DFT results

DD-PBE0 on HSE06 geometries gives Vac_Ga-Si_Ga in wurtzite GaN [P6₃mc, no. 186] (charge +1, spin 3/2, about C1 symmetry, nucleus: Ga with 4 N at 1.93 to 1.94 Å, 1.94 Å from the atom with the most spin) (remark: a state with opposed spins is lower; the ground state is unsure; the isotropic part lacks core polarization) a ⁶⁹Ga isotropic hyperfine coupling of -31.5 MHz and an axial hyperfine coupling constant b of ⁶⁹Ga (with A∥ = a + 2b) of 1.04 MHz. PBEsol on HSE06 geometries gives the point defect Rh_Ga in InGaZnO₄ [P2/m, no. 10] (Ga and Zn ordered in rows, charge +1, spin 1/2, about Cs symmetry, nucleus: Ga with 4 O at 1.88 to 1.91 Å, 3.15 Å from the atom with the most spin) (remark: the isotropic part lacks core polarization) a ⁶⁹Ga isotropic hyperfine coupling of -13.5 MHz and an axial hyperfine coupling constant b of ⁶⁹Ga (with A∥ = a + 2b) of 0.30 MHz.